Computed values

At the DFT-HSE06 level, Cs2KYBr6 in No. 225 (remark: doubtful) shows a direction-averaged hole mass mh (harmonic mean) of 1.850 m0. According to DFT-PBEsol, In2Al2AsSb3 in Fmm2 has an E_form of -0.1 eV/atom. According to MS0, Y2NiGe3 in No. 191 (remark: doubtful: it includes the strain energy of another functional's geometry) has an E_form of -0.8 eV/atom. At the DFT-HSE06 level, CsInBiH in No. 156 (-2% biaxial strain in the (0001) plane) shows a median optical transition energy of 3.631 eV, a strain energy of 5.542 meV/atom and a mean in-plane normal stress in the tension-positive convention of -1.224 GPa. At the DFT (LDA) level, TiPtNi2Si4 in No. 6 shows a calculated E_gap of 0.0 eV. At the PET-MAD-S 1.6 (machine-learned potential) level, Al7PAs4Sb2 in No. 160 shows a G_VRH of 36.51 GPa, an aggregate Young's modulus Y (VRH) of 91.91 GPa, a C11 of 116.7 GPa, a C12 of 39.53 GPa, a C13 of 31.88 GPa and a C33 of 131.5 GPa. According to MACE-MPA-0 (machine-learned potential), Co2PtNi3 in P3m1 has a C44 of 83.46 GPa, a νH of 0.297, a longitudinal sound velocity vl (polycrystalline) of 5.461 km s⁻¹, a transverse sound velocity vt of the polycrystalline aggregate of 2.932 km s⁻¹ and a θD^el of 424.8 K. At the DFT-r2SCAN level, Ni2Cu4Al9 in No. 164 (at 20 GPa) shows a mean density of states in a window of roughly ±0.4 eV centred on EF of 0.193 states/eV per atom. At the DFT-PBEsol level, FeRh4AuGa2 in No. 123 (-3% biaxial strain in the (001) plane) shows a mean density of states in a window of roughly ±0.2 eV centred on EF of 0.691 states/eV per atom, a spin polarization near the Fermi level of 15.77 %, a maximum site-projected spin moment of 2.959 μB, a MAE (positive for easy axis) of 0.143 meV/atom, a magnetocrystalline anisotropy energy density (positive for an easy axis) of 1.679 MJ/m³ and a μ_orb of the most magnetic element of 0.070 μB. At the HSE06+D3(BJ) level, CS14 in No. 166 (at 6 GPa) shows a calculated E_gap of 3.0 eV. At the DFT-PBEsol level, MnFe2Co4Pt2 in No. 156 (+2% biaxial strain in the (0001) plane) shows an atomic volume of 12 Å³ per atom. At the PET-OMAD-S (machine-learned potential) level, BaLuCuTe3 in No. 63 shows a lowest optical phonon frequency at Γ (imaginary shown as negative) of 21.52 cm-1. At the DFT-PBEsol level, quaternary Heusler MnRhCoSn shows a C12 of 164.2 GPa, a C44 of 107.2 GPa, a maximum site-projected spin moment of 3.445 μB, a νH of 0.330, a longitudinal sound velocity vl (polycrystalline) of 5.403 km s⁻¹ and a transverse sound velocity vt of the polycrystalline aggregate of 2.720 km s⁻¹. According to TM, wolframite-type ScTaO4 (-2.4% uniaxial strain along [010]) has a direction-averaged hole mass mh (harmonic mean) of 2.693 m0. At the PBE0 level, ordered Mg0.5Zn0.5GaAlO4 in No. 44 (-1% biaxial strain in the (001) plane) shows a lowest photon energy hν with α ≥ 10 μm⁻¹ of 6.952 eV, a reflectance at 589 nm of 6.947 %, an optical constant n at 589 nm of 1.716, a k (589 nm) of 0.000, an optical constant n at 193 nm of 1.990 and a k (193 nm) of 0.074. According to DFT-PBEsol, Fe4ZnGaN2 in No. 187 (remark: doubtful: it relaxed to a cell whose proportions differ from the given one's by over 8%) has a B0 of 190 GPa. At the SevenNet-l3i5 (machine-learned potential) level, PbMn2F6 in No. 162 shows a lowest optical phonon frequency at Γ (imaginary shown as negative) of 75.16 cm-1. At the r2SCAN+D3(BJ) level, C6H7NO3 in No. 11 (remark: doubtful) shows a direction-averaged hole mass mh (harmonic mean) of 2.623 m0. According to DFT-PBEsol, YMn2C2 in I4/mmm has a magnetic moment of 0.2 μB/atom. At the rVV10 level, VWMoSe6 in P3m1 (on the lattice of NbWMoSe6) shows a mean density of states in a window of roughly ±0.2 eV centred on EF of 0.172 states/eV per atom, a spin polarization near the Fermi level of -58.87 %, a G_VRH of 26.74 GPa, an aggregate Young's modulus Y (VRH) of 66.27 GPa, a C11 of 142.4 GPa and a C12 of 38.17 GPa. At the DFT-HSE06 level, Sc2Sb2Se3Te3 in Pm (remark: doubtful: the cells may differ in a second way, such as a distortion that only some of them made, so their differences needn't come from the stated change) shows a calculated smallest direct gap of 0.877 eV. At the DFT (LDA) level, WTi2IrO8 in No. 35 (+1.5% uniaxial strain along [001]) shows a mean density of states in a window of roughly ±0.4 eV centred on EF of 0.268 states/eV per atom. At the DFT (LDA) level, gamma-GeTe in No. 62 (at 2 GPa) shows a lowest photon energy hν with α ≥ 10 μm⁻¹ of 0.492 eV, a reflectance at 589 nm of 81.02 %, a k (589 nm) of 6.592, an optical constant n at 193 nm of 1.709 and a k (193 nm) of 2.185. In the lab, GeTe (R3m) at ambient pressure shows a refractive index of 6 (polycrystal, 298 K, zero-frequency limit, electronic part only). According to MACE-MPA-0 (machine-learned potential), VPb2 in P6222 (remark: not the ground state; doubtful: it relaxed to a cell whose proportions differ from the given one's by over 8%) has a C44 of 9.80 GPa, a νH of 0.378, a longitudinal sound velocity vl (polycrystalline) of 2.319 km s⁻¹, a transverse sound velocity vt of the polycrystalline aggregate of 1.026 km s⁻¹ and a θD^el of 118.4 K.